Simulation summary

r2SCAN predicts that La3Zn2In3 (space group Cmcm) has a compression modulus of 54 GPa. r2SCAN gives NbCo4Ga3 (space group R-3m) a compression modulus of 185 GPa.